1. SrSn2P2 (P63/mmc): r2SCAN cell volume per atom 31.6 Å³ per atom
2. RbSrTaO4 (P4/nmm): HSE06 cell volume per atom 15.6 Å³ per atom
3. Cs2Pd3Bi7 (P6mm): r2SCAN cell volume per atom 36.1 Å³ per atom
4. chalcostibite-type copper antimony diselenide: r2SCAN+rVV10 cell volume per atom 23.5 Å³ per atom
5. Mn2CrSe3 (P63/mcm): r2SCAN cell volume per atom 19.5 Å³ per atom
6. CuCrZrSe4 (Imma): r2SCAN+rVV10 cell volume per atom 21.6 Å³ per atom
7. LiLuS2 (I41/amd): r2SCAN+rVV10 cell volume per atom 19.1 Å³ per atom
8. Sm2Co9Ga8 (R-3m): r2SCAN cell volume per atom 14.3 Å³ per atom